Calculated properties

SiBr3CH3 adsorbed on W(110) by r2SCAN+rVV10//rev-vdW-DF2 (remark: the same calculation in rev-vdW-DF2 missed its lab check) => adsorption energy E_ads (negative = bound) -1.09 eV, formation energy ΔEf with respect to gaseous CH4, SiH4, HBr and H2 -3.44 eV
Zr(NEtMe)4 adsorbed on hydroxylated monoclinic ZrO2(-111), with 4.5 bridging OH per nm², coverage 0.75 per nm², intact by RPBE-D3//r2SCAN+rVV10 (remark: not checked against measurements; a bond of the surface opens) => adsorption energy (negative if bound) -1.73 eV
AlMe3 adsorbed on Si(100)-(2×1), with one NH2 and one H on each dimer, and every NH2 on the same side of the row, not dissociated, surface concentration 0.85E14 cm-2 by CCSD(T)-corrected RPA+rSE//r2SCAN+rVV10 (remark: not checked against measurements; counts from the monomer, though the vapour can be largely dimers) => adsorption energy (negative if bound) -1.32 eV
HNMe2 adsorbed on aminated monoclinic HfO2(001), with 3.8 bridging NH2 and 3.8 bridging OH per nm², not dissociated, surface concentration 0.95E14 cm-2 by HSE06-D3//r2SCAN+rVV10 (remark: not checked against measurements; the surface is metastable, as it has a lower form) => adsorption energy (negative if bound) -0.87 eV
AlBrCl2(ads) on Al3Ta(110) with Al termination by RPBE//rev-vdW-DF2 (remark: the same calculation in rev-vdW-DF2 missed its lab check) => adsorption energy E_ads (negative = bound) -1.47 eV, E_f (vs. Al(s), HBr(g), HCl(g), H2(g)) -4.36 eV
CoCp(CO)2 adsorbed on α-cristobalite SiO2(101) with 4.9 single silanols per nm², not dissociated, surface concentration 0.61E14 cm-2 by HSE06-D3//r2SCAN+rVV10 (remark: the same calculation in r2SCAN+rVV10 missed its lab check) => adsorption energy (negative if bound) -0.83 eV
CO adsorbed on a (10-15) ruthenium surface already carrying 8.9 CO per square nanometer, surface cell area 1.35 nm² by r2SCAN+rVV10//rev-vdW-DF2 (remark: the same calculation in rev-vdW-DF2 missed its lab check on clean surfaces; the layer rearranges into a higher form than its reference, and a lower one may exist; the search may have missed a lower arrangement of the layer) => adsorption energy E_ads (negative = bound) -2.04 eV, coverage-induced change in adsorption energy from the clean surface (positive if weaker) 0.36 eV
Mo(PhEt)2 adsorbed on Mo(321), PhEt: ethylbenzene by optB88-vdW//rev-vdW-DF2 (remark: the same calculation in rev-vdW-DF2 missed its lab check) => adsorption energy E_ads (negative = bound) -5.53 eV, formation energy relative to Mo(s), CH4(g) and H2(g) 10.73 eV